Calculated properties

With PET-OMat-S (machine-learned potential), we obtain for InBNP (R3m, rhombohedral) a shear modulus (Hill average) of 66.29 GPa, a Young's modulus (Hill average) of 168.4 GPa, an elastic constant C11 of 223.0 GPa, an elastic constant C12 of 59.89 GPa, an elastic constant C13 of 61.21 GPa and an elastic constant C33 of 296.1 GPa. Calculations on Pb3STe2 (I4/mmm) with MACE-MPA-0 (machine-learned potential) yield a shear modulus (Hill average) of 19.72 GPa, a Young's modulus (Hill average) of 50.50 GPa, an elastic constant C11 of 62.98 GPa, an elastic constant C12 of 36.27 GPa, an elastic constant C13 of 14.13 GPa and an elastic constant C33 of 90.49 GPa. Calculations on Ba<sub>2</sub>ZrSnO<sub>6</sub> (Fm-3m, cubic) with DFT-PBE yield a shear modulus (Hill average) of 90.28 GPa, a Young's modulus (Hill average) of 222.6 GPa, an elastic constant C11 of 265.6 GPa, an elastic constant C12 of 75.71 GPa, an elastic constant C44 of 87.30 GPa and a Poisson's ratio (Hill average) of 0.233. Calculations on Ge3Sn3N8 (P-6) with DFT-PBEsol yield a shear modulus (Hill average) of 51.80 GPa, a Young's modulus (Hill average) of 132.4 GPa, an elastic constant C11 of 157.7 GPa, an elastic constant C12 of 77.84 GPa, an elastic constant C13 of 38.02 GPa and an elastic constant C33 of 280.5 GPa. With PET-OMat-S (machine-learned potential), we obtain for PtNiAl<sub>2</sub> (Pmn2<sub>1</sub>, orthorhombic) a shear modulus (Hill average) of 49.02 GPa and a Young's modulus (Hill average) of 132.4 GPa. With PET-OMAD-S+D3(BJ) (machine-learned potential), we obtain for Sb6SeTe8 (Cm) a shear modulus (Hill average) of 22.16 GPa, a Young's modulus (Hill average) of 57.78 GPa and a Poisson's ratio (Hill average) of 0.304. With PET-OMAD-S (machine-learned potential), we obtain for Cu4BiSb3S8 (Pm) a shear modulus (Hill average) of 26.82 GPa, a Young's modulus (Hill average) of 69.82 GPa, a highest zone-centre vibration of the computed cell of 338.0 cm⁻¹, an energy of mixing from CuBiS2 and CuSbS2 in the Pnma structure of 1.065 meV/atom, a Poisson's ratio (Hill average) of 0.301 and a longitudinal speed of sound in a polycrystal of 4.123 km/s. Calculations on CuGaSe<sub>2</sub> (copper gallium diselenide) (P-4m2, tetragonal) with r²SCAN+rVV10 yield a shear modulus (Hill average) of 31.45 GPa, a Young's modulus (Hill average) of 82.59 GPa, an elastic constant C11 of 123.8 GPa, an elastic constant C12 of 36.38 GPa, an elastic constant C13 of 60.50 GPa and an elastic constant C33 of 100.3 GPa. With PET-OMat-S (machine-learned potential), we obtain for AsBr3Sr3 (Pm-3m) a shear modulus (Hill average) of 19.36 GPa, a Young's modulus (Hill average) of 47.27 GPa, an elastic constant C11 of 70.04 GPa, an elastic constant C12 of 7.30 GPa, an elastic constant C44 of 13.87 GPa and a highest zone-centre vibration of the computed cell of 140.6 cm⁻¹. With PET-MAD-S 1.6 (machine-learned potential), we obtain for ordered GaAl<sub>0.5</sub>In<sub>0.5</sub>S<sub>3</sub> (R3, rhombohedral) a shear modulus (Hill average) of 31.30 GPa, a Young's modulus (Hill average) of 84.44 GPa, a highest zone-centre vibration of the computed cell of 377.8 cm⁻¹, an energy of mixing from GaAlS3 and GaInS3 in the R-3 structure of 13.22 meV/atom, a Poisson's ratio (Hill average) of 0.349 and a longitudinal speed of sound in a polycrystal of 5.689 km/s. Calculations on YSc4AlInN7 (Cm) with SevenNet-0 (machine-learned potential) yield a shear modulus (Hill average) of 100.0 GPa, a Young's modulus (Hill average) of 255.7 GPa, a highest zone-centre vibration of the computed cell of 654.7 cm⁻¹, an energy of mixing from YSc4In2N7 and YSc4Al2N7 in the Cm structure of 2.390 meV/atom, a Poisson's ratio (Hill average) of 0.279 and a longitudinal speed of sound in a polycrystal of 7.967 km/s. Calculations on Zn4CdHgS6 (Pm) with MACE-MPA-0+D3(BJ) (machine-learned potential) yield a shear modulus (Hill average) of 23.07 GPa, a Young's modulus (Hill average) of 62.37 GPa, a highest zone-centre vibration of the computed cell of 327.0 cm⁻¹, an energy of mixing from Cd5HgS6 and Zn5HgS6 in the Pm structure of 6.999 meV/atom, a Poisson's ratio (Hill average) of 0.352 and a longitudinal speed of sound in a polycrystal of 4.508 km/s. With GFN1-xTB (tight binding), we obtain for ordered Sn<sub>0.25</sub>Ge<sub>0.375</sub>Si<sub>0.375</sub> (P3m1, trigonal) a shear modulus (Hill average) of 28.33 GPa, a Young's modulus (Hill average) of 74.72 GPa, an elastic constant C11 of 107.3 GPa, an elastic constant C12 of 50.12 GPa, an elastic constant C13 of 43.18 GPa and an elastic constant C33 of 131.3 GPa. Calculations on Ta<sub>8</sub>B<sub>3</sub>C (P422, tetragonal) with MACE-MPA-0 (machine-learned potential) yield a shear modulus (Hill average) of 122.9 GPa, a Young's modulus (Hill average) of 319.0 GPa, a highest zone-centre vibration of the computed cell of 518.5 cm⁻¹, a Poisson's ratio (Hill average) of 0.297, a longitudinal speed of sound in a polycrystal of 5.298 km/s and a transverse speed of sound in a polycrystal of 2.845 km/s. Calculations on Pd<sub>2</sub>Ni<sub>3</sub>Ir<sub>3</sub>Si<sub>8</sub> (Cm, monoclinic) with MACE-MPA-0 (machine-learned potential) yield a shear modulus (Hill average) of 76.35 GPa, a Young's modulus (Hill average) of 199.4 GPa, a highest zone-centre vibration of the computed cell of 395.1 cm⁻¹ and an energy of mixing from PdNi3Si4 and PdIr3Si4 in the Pm structure of -5.17 meV/atom. Calculations on PtCuSn<sub>2</sub> (Pnnm, orthorhombic) with MACE-MPA-0 (machine-learned potential) yield a shear modulus (Hill average) of 32.93 GPa and a Young's modulus (Hill average) of 88.85 GPa.